When a Hf atom (in C6H15HfN2; bonded to 2 N and C, and to 2 O of the surface) of the adsorbed product of the step O-Hf(NEtMe)3* → O-Hf(NEtMe)(NMeCHMe)* + HNEtMe (earlier: Hf(NEtMe)4 binds at O-H and loses NEtMe as HNEtMe) on OH-terminated m-HfO2(-111) (terminal OH: 2.3 nm⁻², bridging OH: 2.3 nm⁻²) (adsorbed at an areal density of 0.76/nm²) is calculated with HSE06 ΔSCF on r²SCAN+rVV10 geometries (remark: its lab check passed, but had no case like this; its calibration, in a metal, may not carry over; the product may have lower forms; less sure for a transition metal in a compound), the Hf 4f7/2 core-level binding energy (CLBE, from the surface's pre-adsorption vacuum level, aligned to one measured peak) is 20.38 eV.